Calculated properties

With SCAN, we obtain for Sc$_{2}$Ge$_{2}$SeS$_{4}$ (space group P3m1, trigonal) (remark: doubtful: it includes the strain energy of another functional's geometry) an energy of mixing ΔE$_{mix}$ (reference states: Sc$_{2}$Ge$_{2}$Se$_{5}$ and Sc$_{2}$Ge$_{2}$S$_{5}$, both in space group P$\bar{3}$m1) of 18.21 meV atom⁻¹.
With rev-vdW-DF2, we obtain for Sc$_{2}$Ge$_{2}$Se$_{3}$S$_{2}$ (space group P$\bar{3}$m1, trigonal) an energy of mixing ΔE$_{mix}$ (reference states: Sc$_{2}$Ge$_{2}$Se$_{5}$ and Sc$_{2}$Ge$_{2}$S$_{5}$, both in space group P$\bar{3}$m1) of 14.99 meV atom⁻¹.